crystal & system & functional & remark & binding energy to the wall (positive if they attract) [eV] & size of its energy difference between the two domains [eV] \\
\hline
B dopant on the Al sublattice at the (21-30)-plane 180° domain wall in wurtzite AlN & charge state 0, one defect per 83 Å² of an IDB* kinked every 2½ cells, wall step displacing the kinks, +4% biaxial strain perpendicular to the polarization & LDA on r2SCAN+rVV10 geometries & not checked against measurements & 0.083 & 0.000 \\
Sc in place of Ga paired with Sc in place of Ga at the 180° domain wall on (21-30) in wurtzite GaN & an IDB* with a kink every 2½ cells, whose step moves those kinks, charge 0, defect at (0.333, 0.667, 0) and (-0.667, -0.333, 0) of the non-polar parent's cell, one defect per 87 Å² of wall & r2SCAN on r2SCAN+rVV10 geometries & not checked against measurements & 0.109 & 0.000 \\